Simulation summary

With DFT-PBEsol, we obtain for the (010) Ag2 Cr1 F8 Ga1 surface (Cmmm, no. 65) (7.6 Å film) a net spin moment of 0.25 μ_B/atom.